DFT results

Q: What does r²SCAN+rVV10 with HSE06 band edges give for a substitutional Si impurity at the Se site (SiSe) in cristobalite-like GeSe2 in I-42d (remark: a charge may not be stable)?
A: The ZPL (h⁺ capture at q = -1) is 1.43 eV, the lattice relaxation energy for hole capture by the -1 charge state is 0.47 eV, the average vibrational quantum for hole capture by a center of charge -1 is 15 meV, the classical activation barrier to radiationless hole capture at a centre of charge -1 is 0.50 eV and the 300 K emission peak width (FWHM) for capture of a VBM hole by the -1 charge state is 0.37 eV.

Q: What does ωB97M-V//ωB97X-D3(BJ) give for the gas-phase dissociative electron attachment e⁻ + c-C5F8 → C5F7 (SMILES F[C]1C(F)=C(F)C(F)(F)C1(F)F) + F⁻ (parent molecule: octafluorocyclopentene) (remark: not checked against measurements)?
A: The 0 K thermochemical threshold energy is 1.21 eV.